Simulation summary

Task: estimate the r2SCAN+rVV10 result for the band of the Si-O stretch of O bonded to Hf and Si (mixed with the Hf-O stretch of O bonded to Hf and Si; one mode per cell) at the reacting site before the step O-HfCl3* + MeNH2 → O-HfCl2(NHMe)* + HCl (earlier: HfCl4 binds at O-H and loses Cl as HCl) on hydroxylated α-cristobalite SiO2(101) (single silanols, 4.9 OH/nm²) (1.6 nm² surface cell) (remark: such values missed their lab check in r2SCAN+rVV10).
Answer: harmonic vibrational frequency 1031 cm^-1 and ω_harm (D in place of H) 1033 cm^-1

Task: estimate the rev-vdW-DF2 result for the band of the antisymmetric deformation of CH3 bonded to Si (mixed with the antisymmetric deformation of CH3 bonded to Ga; 2 modes per cell) at the reacting site after the step Ga(CH3)3(g) → Ga(CH3)2* + CH3* (at two bonded surface atoms (bare Si and bare Si)) on otherwise H-covered Si(110) (1.3 nm² cell) (remark: the product may have lower forms).
Answer: harmonic vibrational frequency (intensity-weighted average) 1397 cm^-1

Q: What does r2SCAN+rVV10 give for the band of the bend of OH bonded to three Al (the highest in wavenumber of 4 such; 3 modes per cell) at the reacting site after the step O-H* + HfCl4 → O-HfCl3* + HCl on hydroxylated α-Al2O3(1-102) surface with 4.1 terminal and 4.1 bridging OH groups per nm² (1.2 nm² surface cell) (remark: such values missed their lab check in r2SCAN+rVV10; the product may have lower forms)?
A: The harmonic vibrational frequency (intensity-weighted average) is 1225 cm^-1 and the ω_harm (D in place of H) is 898 cm^-1.

Q: What does PBEsol give for the band of the antisymmetric C-H stretch of CH3 bonded to C (mixed with the antisymmetric C-H stretch of CH2 bonded to C and Zn; 3 modes per cell) at the reacting site before the step O-H* + O-ZnEt* → (O)2Zn* + C2H6 (earlier: ZnEt2 binds at O-H and loses Et as C2H6) on InGaZnO4 (amorphous, surface OH: 6.9 nm⁻²) (1.2 nm² surface cell) (remark: such values missed their lab check in r2SCAN+rVV10; one small patch, and a learned potential made the glass)?
A: The harmonic vibrational frequency (intensity-weighted average) is 2998 cm^-1.

Task: estimate the r2SCAN result for a defect pair of a B substitutional on Al and a N-site vacancy in aluminum nitride (AlN) (charge +2, Cs symmetry, local vibrational mode: the 2nd highest of 2).
Answer: harmonic frequency 952 cm^-1 and harmonic vibrational frequency with the defect's ¹¹B replaced by ¹⁰B 980 cm^-1

Task: estimate the PBEsol result for the band of the antisymmetric N-C stretch of CH3 bonded to N (mixed with the rock of CH3 bonded to N; one mode per cell) at the reacting site before the step NMe2* → MeN=CH2* + H* (earlier: NMe2 is adsorbed alone) on clean (110) surface of molybdenum (1.1 nm² surface cell) (remark: such values missed their lab check in r2SCAN+rVV10).
Answer: harmonic vibrational frequency 1100 cm^-1

Q: What does PBEsol give for the band of the Hf-O stretch of O bonded to Hf and Mo (mixed with the antisymmetric Hf-O stretch of O bonded to three Hf and Mo; Mo-O stretch of O bonded to three Hf and Mo; one mode per cell) at the reacting site before the step O-MoO2Cl* + H2O → O-MoO2(OH)* + HCl (earlier: MoO2Cl2 binds at O-H and loses Cl as HCl) on hydroxylated monoclinic HfO2(-111) slab carrying 2.3 bridging and 2.3 terminal OH groups per square nanometer (1.3 nm² surface cell) (remark: such values missed their lab check in r2SCAN+rVV10; less sure, as it couples to atoms that were held)?
A: The harmonic vibrational frequency is 495 cm^-1.

Q: What does PBEsol at r2SCAN's lattice give for a defect pair of a Si substitutional on Ga and a Si substitutional on Ga in gallium phosphide (GaP) (charge +1, C2v symmetry, local vibrational mode: the 3rd highest of 6, shared by the defect's Si and Si)?
A: The harmonic vibrational frequency (64-site supercell, single k-point) is 443 cm^-1.

Task: estimate the r2SCAN+rVV10 result for the band of the rock of CH2 bonded to two C (mixed with the bend of CH bonded to two C and Ru; the lower in wavenumber of 2 such; one mode per cell) at the reacting site after the step Ru(chd)(CO)3 → Ru(chd)(CO)2* + CO (chd = 1,3-cyclohexadiene) on β-Si3N4(0001) with NH2 and NH coverages of 6.0 and 6.0 nm⁻² (1.5 nm² surface cell) (remark: such values missed their lab check in r2SCAN+rVV10; the product may have lower forms).
Answer: harmonic vibrational frequency 813 cm^-1

Task: estimate the PBEsol at r2SCAN's lattice result for a defect pair of a C-on-Si antisite and a Ga substitutional on Si in 4H-silicon carbide (4H polytype, charge -1, Cs symmetry, local vibrational mode: the 3rd highest of 4, in a phonon gap) (remark: its lab check passed, but had no case like this).
Answer: harmonic frequency 697 cm^-1

Q: What does PBEsol give for the band of the umbrella of CH3 bonded to O (one mode per cell) at the reacting site after the step MeOH → OMe* + H* (MeOH dissociates at a bond to H) on O/Ru(0001) at θ = 1/4 ML, hcp hollow sites, (2×2) (1.0 nm² surface cell) (remark: such values missed their lab check in r2SCAN+rVV10; the product may have lower forms)?
A: The harmonic vibrational frequency is 1371 cm^-1.

Q: What does PBEsol give for the band of the in-plane vibration of H bonded to three Rh (the higher in wavenumber of 2 such; one mode per cell) at the reacting site before the step Et* + H* → C2H6 (earlier: C2H6 dissociates at a bond to H) on clean (111) surface of rhodium (1.0 nm² surface cell) (remark: such values missed their lab check in r2SCAN+rVV10)?
A: The harmonic vibrational frequency is 869 cm^-1.